Calculated properties

r²SCAN predicts that In2AlO4 in R-3m, #166 has a crystallographic density D_x of 6.31 g cm⁻³, a ΔE vs. competing phases of 99 meV per atom and an E_coh of 5.01 eV atom⁻¹.
r²SCAN+U gives MnGeBO5 in Pnma, #62 a crystallographic density D_x of 4.40 g cm⁻³ and a ΔE vs. competing phases of 51 meV per atom.
r²SCAN gives BaCuGaP2 in P21/c, #14 a crystallographic density D_x of 5.19 g cm⁻³, a ΔE vs. competing phases of 54 meV per atom and an E_coh of 3.81 eV atom⁻¹.
r²SCAN+rVV10 predicts that Co2NBr in C2 has a crystallographic density D_x of 5.81 g cm⁻³, a ΔE vs. competing phases of 254 meV per atom and an E_coh of 4.04 eV atom⁻¹.
r²SCAN predicts that V5CrGa3N3 in P31m has a crystallographic density D_x of 6.67 g cm⁻³, a ΔE vs. competing phases of 36 meV per atom, an E_coh of 4.94 eV atom⁻¹ and a Fermi-level density of states of 0.63 per eV per atom.
GGA-PBEsol predicts that ScVN2 in Fd-3m, #227 has a crystallographic density D_x of 5.38 g cm⁻³, a ΔE vs. competing phases of 94 meV per atom and a Fermi-level density of states of 0.53 per eV per atom.
r²SCAN predicts that ordered W0.5Mo1.5N3 in C2/m, #12 has a crystallographic density D_x of 8.56 g cm⁻³, a ΔE vs. competing phases of 133 meV per atom, an E_coh of 5.76 eV atom⁻¹ and a Fermi-level density of states of 0.03 per eV per atom.
r²SCAN+U+rVV10 gives CoSn2O2F3 in Pc a crystallographic density D_x of 5.52 g cm⁻³ and a ΔE vs. competing phases of 67 meV per atom.
r²SCAN gives AcNiO3 in Pm-3m (no spin) a crystallographic density D_x of 9.49 g cm⁻³, an E_coh of 5.79 eV atom⁻¹ and a Fermi-level density of states of 0.236 per eV per atom.
r²SCAN+rVV10 predicts that CoSb2Te5 in P3, #143 has a crystallographic density D_x of 6.54 g cm⁻³, a ΔE vs. competing phases of 29 meV per atom, an E_coh of 3.01 eV atom⁻¹ and a Fermi-level density of states of 0.24 per eV per atom.
r²SCAN+rVV10 predicts that CuTiSbS4 in I-42d, #122 has a crystallographic density D_x of 4.32 g cm⁻³, a ΔE vs. competing phases of 33 meV per atom and an E_coh of 4.27 eV atom⁻¹.
r²SCAN predicts that VCu in Cmmm, #65 has a crystallographic density D_x of 7.70 g cm⁻³, a ΔE vs. competing phases of 15 meV per atom, an E_coh of 4.27 eV atom⁻¹ and a Fermi-level density of states of 0.64 per eV per atom.
r²SCAN predicts that LuCo in P63/mmc has a crystallographic density D_x of 10.02 g cm⁻³, an E_coh of 4.65 eV atom⁻¹ and a Fermi-level density of states of 0.624 per eV per atom.
r²SCAN gives FeIr3 in I4/mmm, #139 a crystallographic density D_x of 19.05 g cm⁻³, a ΔE vs. competing phases of 16 meV per atom, an E_coh of 6.61 eV atom⁻¹ and a Fermi-level density of states of 0.62 per eV per atom. As measured, FeIr3 (chengdeite, Pm-3m) has a density of 19.3 g/cm³ (X-ray density).
r²SCAN gives CsBaSi2NH6F22 in P1 a crystallographic density D_x of 2.72 g cm⁻³, a ΔE vs. competing phases of 18 meV per atom and an E_coh of 3.85 eV atom⁻¹.
r²SCAN+rVV10 gives LiHgTl3Sb4 in P-43m, #215 a crystallographic density D_x of 7.36 g cm⁻³, a ΔE vs. competing phases of 127 meV per atom, an E_coh of 2.27 eV atom⁻¹ and a Fermi-level density of states of 0.08 per eV per atom.
r²SCAN gives NaLi3Hg2O4 in Pm, #6 a crystallographic density D_x of 5.94 g cm⁻³, a ΔE vs. competing phases of 39 meV per atom and an E_coh of 3.18 eV atom⁻¹.
r²SCAN+rVV10 gives SbBSeS3 in P-1, #2 a crystallographic density D_x of 3.54 g cm⁻³, a ΔE vs. competing phases of 38 meV per atom and an E_coh of 3.82 eV atom⁻¹.
r²SCAN+rVV10 predicts that Mn3RuGaSb5 in P3m1, #156 has a crystallographic density D_x of 7.10 g cm⁻³ and a ΔE vs. competing phases of 55 meV per atom.
r²SCAN+rVV10 predicts that TiSn3O5 in C2/m, #12 has a crystallographic density D_x of 5.45 g cm⁻³, a ΔE vs. competing phases of 121 meV per atom and an E_coh of 5.27 eV atom⁻¹.
r²SCAN predicts that Na2SrSn in Pmmn has a crystallographic density D_x of 3.17 g cm⁻³, a ΔE vs. competing phases of -15 meV per atom and an E_coh of 2.23 eV atom⁻¹.
r²SCAN+rVV10 gives KTl8ScTe6 in I4/m, #87 a crystallographic density D_x of 8.00 g cm⁻³ and an E_coh of 3.06 eV atom⁻¹.
r²SCAN gives BaC in C2/m, #12 (spin polarization neglected) a crystallographic density D_x of 3.57 g cm⁻³, an E_coh of 4.91 eV atom⁻¹ and a Fermi-level density of states of 0.655 per eV per atom.
r²SCAN gives NiAl2ZrN4 in Pmn21 a crystallographic density D_x of 4.63 g cm⁻³, a ΔE vs. competing phases of 212 meV per atom and an E_coh of 5.72 eV atom⁻¹.